DFT results

r²SCAN+rVV10 run on α-cristobalite SiO2(101) surface with 4.9 single silanol groups per nm², loss peak (mostly the O-H stretch of weakly hydrogen-bonded OH bonded to Si) in the infrared difference spectrum (after less before, reacting groups only, field normal to the surface, 20 cm-1 line width) of the step O-SiMe3* + AlCl3 → O-AlCl2* + SiMe3Cl (earlier: SiMe3(NMe2) binds at O-H and loses NMe2 as HNMe2), 1.6 nm² supercell (remark: such values missed their lab check in r2SCAN+rVV10; the product may have lower forms) finished: harmonic vibrational wavenumber ν̃ = 3692 cm⁻¹